{"formula": "tetragonal SrPbZnReO6", "sg": "I-4", "xc": "WC", "remark": "doubtful: it includes the strain energy of another functional's geometry", "enthalpy of mixing ΔH_mix from the I4/m end members Sr2ZnReO6 and Pb2ZnReO6 [meV/atom]": 1.056}